Simulation summary

1. monoclinic C₈H₈Br₂N₂O₃ (Cc): r2SCAN+rVV10 shortest H–O distance 0.98 Å, shortest C–H distance 1.09 Å, shortest C–N distance 1.15 Å, shortest O–N distance 1.22 Å, dNN(C–C) 1.45 Å, shortest C–Br distance 1.96 Å
2. Y12Cu5Al (Immm): r2SCAN meta-GGA dNN(Cu–Cu) 2.43 Å, shortest Y–Cu distance 2.77 Å, shortest Y–Al distance 3.28 Å
3. monoclinic NbRuPd intermetallic (C2/m): r2SCAN meta-GGA shortest Nb–Ru distance 2.62 Å, dNN(Pd–Pd) 2.67 Å
4. Y2AgIn2 (P4/mbm): r2SCAN meta-GGA shortest Ag–In distance 2.84 Å, shortest Y–In distance 3.10 Å
5. CsYUSe5 (Cmcm): r2SCAN+rVV10 dNN(Se–Se) 2.36 Å, shortest Y–Se distance 2.82 Å, shortest U–Se distance 2.92 Å, shortest Cs–Se distance 3.65 Å
6. Na2SbB3O8 (P21/c): r2SCAN meta-GGA shortest B–O distance 1.37 Å, shortest Sb–O distance 1.95 Å, shortest Na–O distance 2.36 Å
7. tetragonal Ba₂Zn₇Ga intermetallic (P4̄m2): r2SCAN meta-GGA dNN(Zn–Zn) 2.59 Å, shortest Zn–Ga distance 2.61 Å, shortest Ba–Zn distance 3.46 Å
8. SrZn2Al5 (Immm): r2SCAN meta-GGA shortest Zn–Al distance 2.53 Å, shortest Sr–Zn distance 3.23 Å
9. cubic LaMgAuIn intermetallic (F4̄3m): r2SCAN meta-GGA shortest La–Au distance 3.17 Å, shortest La–In distance 3.17 Å, shortest Mg–Au distance 3.17 Å
10. hexagonal Fe₃Sn₂Ge (iron tin germanide) (P6/mmm): r2SCAN meta-GGA dNN(Fe–Fe) 2.56 Å, shortest Fe–Ge distance 2.56 Å, shortest Fe–Sn distance 2.72 Å
11. cubic Ra₂FeTaO₆ (radium iron tantalum oxide) (Fm3̄m): r2SCAN+U shortest Ta–O distance 2.01 Å, shortest Fe–O distance 2.10 Å, shortest Ra–O distance 2.91 Å
12. PtRh5Te8 (F-43m): r2SCAN meta-GGA shortest Rh–Te distance 2.54 Å, shortest Pt–Te distance 2.58 Å